Within PBEsol, LiLaSn<sub>2</sub> in #63 is found to have an electron-phonon resistivity at 300 K along the direction of highest conductivity of 32.82 micro-ohm cm, a ρ<sub>max</sub>/ρ<sub>min</sub> over crystal directions of 4.09, a phonon contribution to the electrical resistivity at 77 K (Ziman formula) of 9.55 micro-ohm cm, a phonon-limited temperature coefficient of resistivity α (300 K) of 0.35 % per K, a Drude scattering time τ at 300 K of 11.6 fs and a ħω_p (PBEsol) of 3.06 eV. Within PBEsol, ScCu2Si2 in I4/mmm is found to have an electron-phonon resistivity at 300 K along the direction of highest conductivity of 9.37 micro-ohm cm, a ρ<sub>max</sub>/ρ<sub>min</sub> over crystal directions of 1.12 and a resistivity of a square wire of width 8 nm at 300 K of 31.9 micro-ohm cm.